DFT results

Task: estimate the r2SCAN-L result for a (110) slab of YZn$_{4}$Ga$_{2}$ in No. 65 (11.6 Å thick film).
Answer: density of states within about 0.2 eV of the Fermi level 0.360 states/eV per atom

Task: estimate the PET-MAD-S 1.6 (machine-learned potential) result for Sb$_{Pt}^{0}$ (site 1 of 5) in LaPt$_{5}$Sb in No. 2 (pure-element reservoirs, 42-atom supercell).
Answer: formation energy -0.02 eV

Task: estimate the GGA-PBEsol result for Co$_{Mg}$ in cubic magnesium silicide (1 out of 16).
Answer: lattice constant a 6.251 Å, mean distance from the doped site to its 4 nearest neighbours 2.478 Å and change in volume per atom -3.487 %

Q: What does r²SCAN give for Ag$_{Au}$ in BaAu$_{2}$Ga$_{2}$ in No. 139 (1 out of 10)?
A: The density of states within about 0.4 eV of the Fermi level is 0.499 states/eV per atom.

Task: estimate the r2SCAN+D3(BJ) result for ZrNiBi in No. 63.
Answer: lattice constant a 3.277 Å, lattice constant b 19.91 Å, lattice constant c 4.008 Å, density 9.116 g/cm³, mean distance to the nearest neighbour 2.611 Å and mean spacing of the layers 9.954 Å

Task: estimate the GAM result for v$_{O}^{0}$ (site 2 of 4) in CdZn$_{6}$O$_{7}$ in No. 5 (pure-element reservoirs, 28-atom supercell) (remark: doubtful: it includes the strain energy of another functional's geometry).
Answer: formation energy 3.25 eV

Q: What does HSE give for v$_{Fe}^{0}$ in AgFeI$_{4}$ in No. 82 (pure-element reservoirs, 30-atom supercell) (remark: not the ground state; doubtful: it includes the strain energy of another functional's geometry)?
A: The formation energy is 3.69 eV.

Task: estimate the HSE result for a (110) slab of Ba$_{2}$LaRhO$_{6}$ in No. 225 (9.0 Å thick film).
Answer: work function 4.31 eV